Simulation summary

At the DFT-PBEsol level, Sr2SnS3 (C2/c) shows a separation of the closest pair of atoms of 2.642 Å.